Computed values

When the C-decorated Σ9 (221)[11̄0] symmetric tilt grain boundary in fcc Rh (interstitial dopant, areal concentration 1.15×10¹⁸ m⁻²) is calculated with r²SCAN, the nearest-neighbor C-Rh distance (shortest) is 1.98 angstrom, the Q_Bader of solute C is -0.51 e and the extra boundary-normal displacement of the grains compared with the clean boundary (positive = expansion) is 0.05 angstrom.
We ran GGA-PBEsol on the band of the O-H stretch of OH bonded to Si (2 modes per cell) at the reacting site before the step O-H* + SiH2I2 → O-SiH2I* + HI on amorphous SiO₂ surface model (OH coverage = 4.1 nm⁻²) (supercell cross-section 1.5 nm²) (remark: not checked against measurements; one small patch, and a learned potential made the glass; rough, from few k-points) and found that its infrared intensity per cell, sum of the two in-plane polarizations is 160 km/mol.
When an H atom (of a hydroxyl; nearest O at 0.972 and 2.40 Å; its O has Ga at 1.85 Å (which has 4 O), Zn at 2.18 Å (5 O)) at interstitial H (charge +1; as a hydroxyl; nearest metals Ga at 2.4 Å, Zn at 2.5 Å, Ga at 3.1 Å, In at 3.2 Å and Zn at 3.7 Å) in amorphous In-Ga-Zn oxide (In:Ga:Zn = 3:2:1) is calculated with LAK on r2SCAN geometries (remark: such values missed their lab check, which had only other elements; a learned potential made the glass), the ²H QCC (C_Q) is 0.284 MHz and the quadrupolar asymmetry is 0.06.
We ran ωB97M-V/SMD//B3LYP-D4 on the second intermediate in the aqueous cleavage of the Si-O bond of Si(OH)3-OGe(OH)3 (a cluster model of SiGe's oxide) by acid hydrolysis with H3O⁺ (3 further explicit waters, etchant at 1 mol/L, associative path; at this point: adduct) and found that its Si(central)–O(leaving) Wiberg index is 0.34, its intrinsic atomic orbital partial charge on the central silicon atom is 1.89 e and its leaving O atom charge (IAO) is -0.80 e.
When the reaction CHC(C)O* → CCO* + CH* on Cu(111) is calculated with harmonic transition-state theory on r2SCAN+rVV10//rev-vdW-DF2 (remark: the same calculation in rev-vdW-DF2 missed its lab check on barriers; a lower path, on which other bonds change too, may exist), the log10 of the rate constant of the forward reaction in s⁻¹ at 200 °C is 6.7, the log10 of the rate constant of the forward reaction in s⁻¹ at 300 °C is 7.9, the log10 of the rate constant of the forward reaction in s⁻¹ at 400 °C is 8.7 and the log10 k_b (s⁻¹ per site, unit coverages) at 300 °C is -0.4.
When a C atom (in C3H9Si; bonded to 3 H and Si, and to Mo of the surface; one of 2 alike) of the adsorbed product of the step SiHMe3 → SiMe3* + H* on bare Mo(110) (coverage 0.89 per nm²) is calculated with PBEsol ΔSCF on r2SCAN+rVV10 geometries (remark: its lab check passed, but had no case like this; the product may have lower forms), the C 1s binding energy (referenced to the Fermi level, calibrated to one measured line) is 283.96 eV.
We ran HSE06 on r2SCAN geometries (VASP) on the P vacancy at the intrinsic stacking fault on (111) in gallium monophosphide (space group F4̄3m) (net charge +1 e) (remark: not checked against measurements; a lower structure may be missing; uncertain by about 0.005 eV from the potential step across the fault) and found that its dopant segregation energy at the site closest to the fault plane, taken from the side of the polar fault with the lower dopant energy, negative values meaning segregation is favored is -0.079 eV.
We ran HISS + one-dimensional multiphonon theory with HSE06 coupling on a rhenium-on-gallium substitution (ReGa) in indium gallium zinc oxide (space group P2/m) (ordered-cation model, N↑ − N↓ equivalent to 1 μB at q = +3 and 2 μB at q = +2) (remark: other routes probably dominate; depends on where the coupling is taken; such values missed their lab check badly, and real capture can be far faster) and found that its direct NMP electron capture cross section, 300 K, charge state +3 is 7.5e-21 cm².
When Al(MeCp)I2 adsorbed on Al/Sc-terminated Al3Sc(111) is calculated with r2SCAN+rVV10//rev-vdW-DF2 (remark: the same calculation in rev-vdW-DF2 missed its lab check), the ΔE_ads (negative for stable adsorption) is -2.40 eV and the formation energy taking Al(s), CH₄(g), HI(g) and H₂(g) as the reference states is 2.57 eV.
We ran CCSD(T)//ωB97X-D3(BJ) on the gas-phase dissociation ZnEt(OEt) → ZnEt + OEt (remark: not checked against measurements; a structure keeps a stray imaginary mode) and found that its bond dissociation energy (BDE) at 0 K is 3.87 eV.
We ran r2SCAN+rVV10 on an aluminum interstitial defect (Alᵢ) in diarsenic triselenide (space group C2/m) and found that its Bader charge of the Al atom in charge state +3 is 2.17 e and its Bader charge of the Al atom in charge state +1 is 2.19 e.
We ran G0W0@r2SCAN on In-Zn-O in the amorphous phase, cation composition In:Zn = 1:3 (remark: a learned potential made the glass; larger cells give narrower gaps) and found that its calculated band gap including tail states is 2.39 eV.
We ran CCSD(T)//ωB97X-D3(BJ) on the gas-phase dissociative electron attachment e⁻ + hmds → (CH3)2SiNSi(CH3)3⁻ + CH3 (parent molecule: bis(trimethylsilyl)aminyl radical) (remark: not checked against measurements) and found that its reaction threshold energy from thermochemistry at 0 K is 0.97 eV.
When the conversion of HBr and Al(OH)₂(SbH₂)(H₂O) to AlBr(OH)₂(H₂O) and SbH₃ in an aqueous medium (in pure water, 1 M undissociated molecules, continuum solvation only) is calculated with ωB97M-V/C-PCM//B3LYP-D4 (remark: checked against only a few measurements), the ΔG at 25 °C is -118.3 kJ mol⁻¹.
When a Ga atom (neighbours O at 1.80, 1.85 and 1.86 Å; nearest metal In at 2.95 Å; 1.65 Å from the defect) with the most spin in its sphere at an O vacancy (charge +1; the missing O was bonded to 2 In and 1 Ga; nearest metals Ga at 1.7 Å, In at 1.9 Å, In at 2.7 Å, Ga at 3.1 Å and Ga at 3.2 Å) in In-Ga-O in the amorphous phase (In:Ga at. ratio 1:1) is calculated with LAK on r2SCAN geometries (remark: not checked against measurements; a learned potential made the glass; the isotropic part lacks core polarization; this form is never the stable one in HSE06), the ⁶⁹Ga Fermi-contact hyperfine constant is 1362 MHz, the principal value of A(⁶⁹Ga) with the smallest magnitude is 1294 MHz, the intermediate-magnitude ⁶⁹Ga A-tensor principal component is 1296 MHz and the ⁶⁹Ga hyperfine coupling A_zz (largest-magnitude principal value) is 1497 MHz.
We ran HSE06+D3(BJ) + transition-state theory with a kT/h prefactor on a non-bridging O bonded to one Hf near the a-HfO₂/1L WSe₂ interface (1.2 Å into the amorphous HfO2 from interface 1, total charge 0, reaction: O-H + H′2 → O-H′ + HH′) (remark: one path at one site in one model; more than one step, with one saddle converged; not checked against measurements) and found that its log10 of the ZPE-corrected forward rate constant in s⁻¹ at 125 °C is 2.3, its log10 of the ZPE-corrected forward rate constant in s⁻¹ at 400 °C is 6.9, its zero-point-corrected log10 of the reverse reaction rate in s⁻¹ at 125 °C is 2.3 and its zero-point-corrected log10 of the reverse reaction rate in s⁻¹ at 400 °C is 6.9.
When an O atom (bonded to 1 Ti at 1.79 Å and 1 Hf at 1.99 Å with an angle of 148°; bonded to the added Ti; 4.2 Å into the monoclinic HfO2(010) from the electrode's outer plane) at Ti on Hf's site (3.3 Å into the monoclinic HfO2(010) from the electrode's outer plane) in a stack of monoclinic HfO₂(010) slab contacted on both sides by TiN(001) is calculated with r²SCAN (remark: one small model of the interface; the stack has a lower, rebuilt form; includes a wider rearrangement of the stack), the Bader atomic charge Q_B(O) in the electronic ground state is -1.22 e and the occupancy gain of the atom carrying the core hole (states within about ±1 eV of E_F) is 0.01.
When CO adsorbed at the bare (001) face of monoclinic HfO₂ (molecularly adsorbed at 0.95 per nm²) is calculated with ωB97M-V//r2SCAN+rVV10 (remark: the surface is metastable, as it has a lower form; a bond of the surface opens), the binding energy to the surface (negative if bound) is -1.12 eV.
We ran r²SCAN on a boron-on-nickel substitution (BNi) in nickel disilicide (space group Fm3̄m) (remark: the real crystal may never be dilute in its defects) and found that its relaxation volume in a 192-site supercell is -0.7 Å^3, its minimum interatomic distance between the defect atom and Si is 2.29 angstrom and its net atomic charge of the B defect atom from Bader analysis is -1.00 e.
When diffusion of interstitial chlorine in alpha-aluminum(III) oxide (path: the lowest for long-range travel, charge +1) is calculated with GGA-PBEsol (remark: not checked against measurements), the diffusion barrier is 1.24 eV.
We ran RPBE//rev-vdW-DF2 on the loss of one N atom from adsorbed CH₂N to the Co(0001) surface, leaving CH₂* and N* (remark: not checked against measurements) and found that its ΔE_r (each adsorbed species calculated separately) is 0.38 eV.
When oxygen vacancy (V_O) in amorphous indium gallium zinc oxide with In:Ga:Zn = 2:1:1 (number of atoms: 171, sample index: 2, Fermi level: CBM, reference: ½O₂) is calculated with DD-PBE0 (remark: a learned potential made the glass; not checked against measurements; corrected for the glass's own relaxation), the formation energy at the most stable site in charge state +2 is 2.73 eV.
We ran GGA-PBEsol on monoclinic P21/c Hf₀.₅Zr₀.₅O₂ with 6.25% cation-site Lu doping and 1.56% of O sites vacant for charge compensation (epitaxially strained to the (001) plane of the polar phase at -2% biaxial strain, in its own lowest-energy orientation, single Hf₁₅Zr₁₅Lu₂O₆₃ SQS) (remark: not checked against measurements) and found that its shortest cell edge in the pseudocubic setting is 4.944 angstrom, its intermediate pseudocubic lattice parameter is 5.143 angstrom and its largest of the three pseudocubic cell lengths is 5.372 angstrom.
We ran rev-vdW-DF2 on CH₃CH₂CH₂C on the (101̄1) surface of ruthenium and found that its q_Bader(ads) is -0.52 e, its ΔΦ (after minus before adsorption) at one adsorbate per 0.93 nm² is -0.66 eV and its wavenumber of the stiffest harmonic adsorbate mode is 3012 cm-1.